Simulation summary

formula, symmetry, case, theory, remark, result
TiAl, #187, "Sc_Ti, 1 in 18", PBE, -, DOS near E_F (about ±0.4 eV) 1.073 states/eV per atom
Pt3PdGeSi3, #6, "Ga_Si (next to 2 Ge, 1 Pd and 5 Pt), 16.7% Ga", LAK, -, DOS near E_F (about ±0.4 eV) 0.235 states/eV per atom
tetragonal GeAs, -, "V_As^0, 32-atom cell", PBE, -, DOS near E_F (about ±0.4 eV) 0.330 states/eV per atom
Mg4In8Sb3As, #8, -, WC, doubtful, DOS near E_F (about ±0.4 eV) 0.334 states/eV per atom
Ni2GeSi, #11, -, LDA, -, DOS near E_F (about ±0.4 eV) 0.287 states/eV per atom
NaAlTe2, #38, -, r2SCAN+rVV10, -, DOS near E_F (about ±0.4 eV) 0.332 states/eV per atom
CoCu3, #221, -, PBEsol, doubtful, DOS near E_F (about ±0.4 eV) 1.044 states/eV per atom; spin polarization near the Fermi level -69.85 %
Hf3ZrNb4N8, P-6m2, "neutral N vacancy (next to 3 Hf and 3 Nb), 32-atom cell", r2SCAN, -, DOS near E_F (about ±0.4 eV) 0.369 states/eV per atom
TaWSe4, #164, "As_Se (site 4 of 4), 1 in 24", r2SCAN+rVV10, -, DOS near E_F (about ±0.4 eV) 0.348 states/eV per atom
Sn2Si4C5Ge, #6, "C_Sn^0 (4-fold site), 24-atom cell", PBEsol, -, DOS near E_F (about ±0.4 eV) 0.140 states/eV per atom
4Ha-NbSe2, -, "V_Se^0 (site 1 of 4), 36-atom cell", LDA, doubtful, DOS near E_F (about ±0.4 eV) 0.683 states/eV per atom
Re2AlB2, #65, "V_Al^0, 25-atom cell", LDA, -, DOS near E_F (about ±0.4 eV) 0.306 states/eV per atom